r²SCAN+U gives ilmenite-type MnO3Zn (at 600 K) a 50% quantile of the κL-weighted phonon frequency distribution for a 100 nm grain size of 94 cm⁻¹ and a 90% quantile of the κL-weighted phonon frequency distribution for a 100 nm grain size of 284 cm⁻¹. r²SCAN gives O4SnZr (space group Cmmm, No. 65) (at 300 K) a 50% quantile of the κL-weighted phonon frequency distribution for a 100 nm grain size of 129 cm⁻¹ and a 90% quantile of the κL-weighted phonon frequency distribution for a 100 nm grain size of 281 cm⁻¹. r²SCAN+U predicts that FeSO3 (space group R-3) (at 300 K) has a 50% quantile of the κL-weighted phonon frequency distribution for a 100 nm grain size of 55 cm⁻¹ and a 90% quantile of the κL-weighted phonon frequency distribution for a 100 nm grain size of 163 cm⁻¹. r²SCAN predicts that Ba2F10Mg3 (space group C2/m, No. 12) (at 300 K) has a 50% quantile of the κL-weighted phonon frequency distribution for a 100 nm grain size of 54 cm⁻¹ and a 90% quantile of the κL-weighted phonon frequency distribution for a 100 nm grain size of 318 cm⁻¹. r²SCAN predicts that CuAuF6 (space group P21/c) (at 300 K) has a 50% quantile of the κL-weighted phonon frequency distribution for a 100 nm grain size of 59 cm⁻¹ and a 90% quantile of the κL-weighted phonon frequency distribution for a 100 nm grain size of 296 cm⁻¹. r²SCAN+U gives Cs2LiMnO4 (space group Cmc21, No. 36) (at 300 K) a 50% quantile of the κL-weighted phonon frequency distribution for a 100 nm grain size of 37 cm⁻¹ and a 90% quantile of the κL-weighted phonon frequency distribution for a 100 nm grain size of 178 cm⁻¹. r²SCAN+rVV10 gives BaCuS3 (space group P21, No. 4) (at 300 K) a 50% quantile of the κL-weighted phonon frequency distribution for a 100 nm grain size of 42 cm⁻¹ and a 90% quantile of the κL-weighted phonon frequency distribution for a 100 nm grain size of 88 cm⁻¹. r²SCAN+rVV10 predicts that Ba2Se2SiTe2 (space group P21/m, No. 11) (at 300 K) has a 50% quantile of the κL-weighted phonon frequency distribution for a 100 nm grain size of 34 cm⁻¹ and a 90% quantile of the κL-weighted phonon frequency distribution for a 100 nm grain size of 102 cm⁻¹.